{"compound": "otherwise H-terminated 3C-SiC(001)-(2×1) surface", "system": "reaction C3H8(g) → CH(CH3)2* + H* (dissociative adsorption) at the two atoms of one dimer (bare Si and bare Si), lateral cell area of 1.52 nm²", "method": "r2SCAN+rVV10", "zero-point correction to the adsorption energy before reaction [eV]": 0.00, "zero-point correction to the reaction energy (from the separated reactants to the product) [eV]": 0.02}
{"compound": "(101) surface of α-cristobalite SiO2 with 4.9 Q³ silanols per nm²", "system": "reaction Mg-O-H* + ZrCl4 → Mg-O-ZrCl3* + HCl (next cycle's ligand exchange; following O-H* + MgCp2 → O-Mg(C5H5)* + CpH and then O-Mg(C5H5)* + H2O → O-Mg(OH)* + CpH; the grafted Mg is bonded to two O and one OH of the surface), lateral cell size 1.63 nm²", "method": "r2SCAN+rVV10", "remark": "includes a rearrangement of the surface; other bonds change too; the reference surface relaxed to a lower form; the starting fragment isn't quite the equation's; the surface rearranged as it relaxed", "zero-point correction to the adsorption energy before reaction [eV]": -0.05}
{"compound": "otherwise H-passivated Ge(001)-2×1 surface", "system": "reaction Al(CH3)3(g) → Al(CH3)2* + CH3* (dissociative adsorption) at the two atoms of one dimer (bare Ge and bare Ge), lateral cell area of 2.56 nm²", "method": "r2SCAN+rVV10", "zero-point correction to the adsorption energy before reaction [eV]": 0.04, "zero-point correction to the reaction energy (from the separated reactants to the product) [eV]": 0.09}
{"compound": "hydroxylated monoclinic ZrO2(001), with 7.5 bridging OH per nm²", "system": "reaction O-Hf(C5H5)(NMe2)2* + H2O → O-Hf(C5H5)(NMe2)(OH)* + HNMe2 (co-reactant's ligand exchange; following O-H* + HfCp(NMe2)3 → O-Hf(C5H5)(NMe2)2* + HNMe2; the grafted Hf is bonded to two O and one OH of the surface), 1.07 nm² cell", "method": "r2SCAN+rVV10", "zero-point correction to the adsorption energy before reaction [eV]": 0.11, "zero-point correction to the reaction energy (from the separated reactants to the separated products) [eV]": 0.03}